Sr4HfCoO8 in Cmmm, No. 65, neutral O self-interstitial, supercell of 28 atoms by r²SCAN+rVV10 → total spin magnetic moment of the cell 2 μB, maximum atom-resolved spin moment 0.838 μB
MgRh2Si(110) slab in Fm-3m, No. 225, film thickness 8.4 Å by r2SCAN meta-GGA → calculated energy band gap 0.00 eV
Zr8Zn7Cu in I4/mmm, close pair by r²SCAN+SOC → density of states N(E) averaged over approximately EF ± 0.4 eV 0.627 states/eV per atom
wurtzite CdSe by r2SCAN meta-GGA → lattice parameter a 4.340 Å, c 7.077 Å; vs experiment: a = 6.05 Å
Y2SiSe(001) slab in I4_1/amd, No. 141, film thickness 8.6 Å by HSE06 hybrid DFT → WF 3.66 eV
AgHg2GaSe4 in I-42m, No. 121, Tl incorporated on the Hg sublattice, substituted fraction x = 1/8 by HSE06 hybrid DFT (remark: doubtful: it includes the strain energy of another functional's geometry) → substitutional energy 0.62 eV
MgSn3O4 in C2/m, No. 12, 2D sheet, 1-layer slab by HSEsol → E_vac − E_VBM 5.61 eV
Hf3S2SeTe3 in Cm, No. 8, 2D sheet, N = 2 layers by r²SCAN+D3(BJ)-ATM (remark: doubtful) → WF 4.86 eV
Cs2RhF4Cl2 in I4/mmm, neutral Cs vacancy, 36-atom cell by HISS (remark: doubtful) → calculated largest spacing between adjacent energy levels near the Fermi level 2.720 eV
Ag2HgO4 in I41/a, neutral Ag vacancy, 28-atom cell by PBEsol+SOC → total spin magnetic moment of the cell 2.967 μB, maximum atom-resolved spin moment 0.416 μB, magnitude of the largest atomic orbital magnetic moment 0.051 μB
Hf2ZrNbN4 in P4/mmm, No. 123, neutral antisite Nb on the Zr sublattice, supercell of 32 atoms by r2SCAN meta-GGA → average outward breathing displacement of the defect's nearest neighbours 0.003 Å, maximum host-atom displacement Δr_max 0.032 Å
MgCd3SeTe3 in R3m, neutral Cd interstitial, 32-atom cell, from the pure elements by vdW-DF3-opt2 (remark: doubtful: it includes the strain energy of another functional's geometry) → formation enthalpy 1.85 eV
PtAu in Cmmm by PET-MAD-S 1.6 (machine-learned potential) → formation energy 0.04 eV per atom
TaCo3 in I4/mmm by r2SCAN meta-GGA → density of states N(E) averaged over approximately EF ± 0.2 eV 1.008 states/eV per atom
Sc3Au2Ga4 in C2/m, No. 12 by PET-MAD-S 1.6 (machine-learned potential) → Voigt–Reuss–Hill shear modulus 51.93 GPa, modulus of elasticity (Hill average) 131.4 GPa, polycrystalline Poisson's ratio ν (Hill average) 0.265, polycrystalline longitudinal elastic wave velocity vl 4.464 km s⁻¹, transverse acoustic velocity vT in polycrystalline form 2.524 km s⁻¹, Debye characteristic temperature from elastic data 317.2 K
La8IrPt5 in I-4, No. 82, neutral antisite Pt on the La sublattice (next to 3 Pt), 28-atom cell, chemical potentials of the pure elements by GGA-PBEsol → formation enthalpy 0.81 eV
AgPd5InSb in I4mm, No. 107 by r2SCAN meta-GGA → calculated energy band gap 0.00 eV
Mo2PtC(10-10) slab in P-3m1, No. 164, film thickness 5.0 Å by r2SCAN meta-GGA (remark: doubtful) → density of states N(E) averaged over approximately EF ± 0.2 eV 0.723 states/eV per atom
LiFeO3 in Pnna, No. 52 by PET-OMat-S (machine-learned potential) (remark: not the ground state) → V/N 9.7 Å³ per atom
chalcopyrite AgAlSe2 in I-42d, Na substituting for Al, 25% Na by HSE06 hybrid DFT → calculated E_LUMO − E_HOMO 0.000 eV
SrCa3Zn4O8 in Pm, No. 6 by MACE-MPA-0 (machine-learned potential) → V/N 12.9 Å³ per atom
Mg2SnSiN4 in P21, neutral N vacancy (site 1 of 4), 32-atom cell, from the pure elements by MACE-MPA-0 (machine-learned potential) → formation enthalpy 1.45 eV
Ti2W10AlCu3 in Fmm2, No. 42 by SevenNet-0 (machine-learned potential) → transverse acoustic velocity vT in polycrystalline form 2.514 km s⁻¹, Debye characteristic temperature from elastic data 340.4 K
Pt5Zn2Al in Pbam, No. 55, Ag incorporated on the Pt sublattice (next to 1 Al, 7 Pt and 4 Zn), substituted fraction x = 1/20 by GGA-PBEsol → substitutional energy 0.47 eV